Within DD-PBE0, interstitial O in amorphous In-Ga-Zn oxide (In:Ga:Zn = 2:1:2) (at a site where it rests at charge 0 as a peroxide ion, with O bonded to Zn at 1.95 Å, In at 2.14 Å, and O bonded to In at 2.17 Å, In at 2.34 Å, Fermi level at the conduction band minimum, against ½O2) (remark: a learned potential made the glass; not checked against measurements, and a related check on crystals missed; a single hole may be bound too weakly; one site in one model) is found to have a formation energy in charge state -1 of 0.44 eV.
Within rev-vdW-DF2, atomic Cu adsorbed on Cu(111) (remark: this method missed its lab check) is found to have an E_form relative to bulk Cu of 0.81 eV.
Within optB88-vdW//rev-vdW-DF2, CC(CF3)O adsorbed on Rh(211) (remark: the same calculation in rev-vdW-DF2 missed its lab check) is found to have a formation energy w.r.t. CH₄(g) + H₂O(g) + HF(g) + H₂(g) of 4.44 eV.
Within HISS, N_O in low-density a-InGaZnO₄ (5.53 g/cm³) (at an O site originally bonded to Ga at 1.87 Å, In at 2.11 Å, In at 2.24 Å, In at 2.42 Å, Fermi level at the conduction band minimum, against ½N2 and ½O2) (remark: a learned potential made the glass; not checked against measurements, and a related check on crystals missed; one site in one model; includes a lasting rearrangement of the glass) is found to have a formation energy in charge state +1 of 5.84 eV.
CH3NC(CH3)NCH adsorbed on Ru(10-11) was studied in RPBE//rev-vdW-DF2 (remark: the same calculation in rev-vdW-DF2 missed its lab check), where its reaction energy to form it from the gases CH₄, NH₃ and H₂ equals 4.68 eV.
Within DFT-HSE06, a substitutional nitrogen impurity (N_O) in an amorphous oxide of Ga and Zn in the atomic ratio 2:1 (at an O site originally bonded to Ga at 1.81 Å, Ga at 1.88 Å, Zn at 1.99 Å, Fermi level at the conduction band minimum, against ½N2 and ½O2) (remark: a learned potential made the glass; not checked against measurements, and a related check on crystals missed; one site in one model) is found to have a formation energy in charge state +1 of 6.16 eV and a formation energy in charge state -1 of 3.52 eV.
Within DFT-r2SCAN, an interstitial O2 molecule in amorphous In-Zn oxide (In:Zn = 2:1) (at a site beside a void where it rests at charge 0 as a triplet O2 molecule, with O bonded to Zn at 2.18 Å, In at 2.62 Å, and O bonded to In at 2.59 Å, Fermi level at the conduction band minimum, against O2 gas) (remark: a learned potential made the glass; not checked against measurements, and a related check on crystals missed; without dispersion; one site in one model) is found to have a formation energy in charge state 0 of 1.46 eV.
Within r2SCAN+rVV10//rev-vdW-DF2, (CH₃)₃CN on tetragonal MoSi₂(112) with Si termination (remark: the same calculation in rev-vdW-DF2 missed its lab check) is found to have a reaction energy to form it from the gases CH₄, NH₃ and H₂ of 2.05 eV.
Within r2SCAN+rVV10//rev-vdW-DF2, SiBrI₂/TiSi(210) (Si termination, lattice parameters b < c < a) (remark: the same calculation in rev-vdW-DF2 missed its lab check; some starts fell apart, so it may be short-lived) is found to have a formation energy w.r.t. HBr(g) + SiH₄(g) + HI(g) + H₂(g) of -4.32 eV.
Within optB88-vdW//rev-vdW-DF2, surface-bound Al(N(CH₃)₂)F on the aluminum/iridium-terminated (110) facet of IrAl (remark: the same calculation in rev-vdW-DF2 missed its lab check) is found to have a formation energy E_f with respect to solid aluminum and gaseous CH₄, NH₃, HF and H₂ of -2.51 eV.
a molecule of O₂ occupying an interstice in an amorphous oxide of Ga and Zn in the atomic ratio 5:1 (at a site beside a void where it rests at charge 0 as a triplet O2 molecule, with O bonded to no metal, and O bonded to no metal, Fermi level at the conduction band minimum, against O2 gas) was studied in DFT-r2SCAN (remark: a learned potential made the glass; not checked against measurements, and a related check on crystals missed; without dispersion; one site in one model), where its formation energy in charge state 0 equals 0.60 eV, its formation energy in charge state -1 equals -0.21 eV and its formation energy in charge state -2 equals -0.57 eV.
Within RPBE//rev-vdW-DF2, Ir(CH2CHCH2)(CO) adsorbed on Ir(211) (remark: the same calculation in rev-vdW-DF2 missed its lab check) is found to have an energy of formation from Ir(s), CH₄(g), H₂O(g) and H₂(g) of 3.43 eV.
Within rev-vdW-DF2, COH adsorbed on Ni(111) (remark: this method missed its lab check) is found to have a reaction energy to form it from the gases CH₄, H₂O and H₂ of 1.21 eV.
CHCHC(O)CHCHC_ads on molybdenum (110) was studied in RPBE//rev-vdW-DF2 (remark: the same calculation in rev-vdW-DF2 missed its lab check), where its reaction energy to form it from the gases CH₄, H₂O and H₂ equals 6.31 eV.
Within RPBE//rev-vdW-DF2, atomically adsorbed nitrogen on the silicon-terminated (210) face of HfSi (indexed with b < c < a) (remark: the same calculation in rev-vdW-DF2 missed its lab check) is found to have a ΔE_form (ref. NH₃(g) and H₂(g)) of -0.06 eV.
Within optB88-vdW//rev-vdW-DF2, Cp adsorbed on Co/Si-terminated CoSi2(110) (remark: the same calculation in rev-vdW-DF2 missed its lab check) is found to have a ΔE_form (ref. CH₄(g) and H₂(g)) of 4.90 eV.
Within HSE06 (relaxed in HSE06), one added water molecule (whole or as two hydroxyls) in amorphous In-Ga-Zn oxide (In:Ga:Zn = 2:3:1) (at a site beside a void where it rests at charge 0 as two hydroxyls, with O bonded to In at 2.09 Å, In at 2.21 Å, and O bonded to Zn at 1.94 Å, In at 2.14 Å, Fermi level at the conduction band minimum, against water vapour) (remark: a learned potential made the glass; not checked against measurements, and a related check on crystals missed; without dispersion; one site in one model) is found to have a formation energy in charge state 0 of -0.72 eV.
Within DFT-HSE06, a substitutional fluorine impurity (F_O) in an amorphous oxide of In and Ga in the atomic ratio 1:2 (at an O site originally bonded to Ga at 1.88 Å, Ga at 1.91 Å, Ga at 1.95 Å, Fermi level at the conduction band minimum, against ½F2 and ½O2) (remark: a learned potential made the glass; not checked against measurements; one site in one model) is found to have a formation energy in charge state +1 of -0.44 eV and a formation energy in charge state -1 of 1.17 eV.
Within DFT-r2SCAN, F on O's site in amorphous In-Ga-Zn oxide (In:Ga:Zn = 1:1:2) (at an O site originally bonded to Ga at 1.82 Å, Zn at 1.96 Å, Zn at 1.97 Å, Fermi level at the conduction band minimum, against ½F2 and ½O2) (remark: a learned potential made the glass; not checked against measurements; one site in one model; in a larger cell the conduction band may take its electrons) is found to have a formation energy in charge state -1 of 1.40 eV.
Within RPBE//rev-vdW-DF2, cyclo[CH(Si)CHCHCHCH] adsorbed on Si-terminated tetragonal WSi2(112) (remark: the same calculation in rev-vdW-DF2 missed its lab check; some starts fell apart, so it may be short-lived) is found to have a reaction energy to form it from the gases SiH₄, CH₄ and H₂ of 6.48 eV.
SiBrI2 adsorbed on Si/Ti-terminated C54-TiSi2(131) (axes a < b < c) was studied in RPBE//rev-vdW-DF2 (remark: the same calculation in rev-vdW-DF2 missed its lab check; some starts fell apart, so it may be short-lived), where its formation energy w.r.t. HBr(g) + SiH₄(g) + HI(g) + H₂(g) equals -3.35 eV.
SiBr2I adsorbed on Si-terminated ZrSi2(021) (axes c < a < b) was studied in r2SCAN+rVV10//rev-vdW-DF2 (remark: the same calculation in rev-vdW-DF2 missed its lab check), where its formation energy w.r.t. HBr(g) + SiH₄(g) + HI(g) + H₂(g) equals -3.69 eV.
Within rev-vdW-DF2, CHC/HfN(100) with mixed Hf/N termination (remark: this method missed its lab check; the program warned about an electronic state) is found to have a ΔE_form (ref. CH₄(g) and H₂(g)) of 3.11 eV.
N on O's site in amorphous In-Zn oxide (In:Zn = 5:1) (at an O site originally bonded to In at 2.08 Å, In at 2.13 Å, In at 2.17 Å, In at 2.27 Å, Fermi level at the conduction band minimum, against ½N2 and ½O2) was studied in DD-PBE0 (remark: a learned potential made the glass; not checked against measurements, and a related check on crystals missed; a single hole may be bound too weakly; one site in one model), where its formation energy in charge state 0 equals 5.07 eV.